Compound  Case  Functional  Remark  Intensity-weighted mean harmonic frequency [cm-1]
amorphous SiO2 with 4.1 OH/nm²  band of the wag of CH2 bonded to C and N (2 modes per cell) at the reacting site after the step O-H* + SiMe3(NC4H8) → O-SiMe2(NC4H8)* + CH4, cell area 1.5 nm²  r²SCAN+rVV10  such values missed their lab check in r2SCAN+rVV10; one small patch, and a learned potential made the glass; the product may have lower forms  1356